r2SCAN+rVV10+SOC predicts that PtTiHfS6 (P3m1, #156) has a volume per atom of 20.3 Å³/atom.
HSE06 gives Ag2PbS2 (P-3m1, #164) (using the BaAg2S2 cell parameters) a calculated smallest direct gap of 1.176 eV.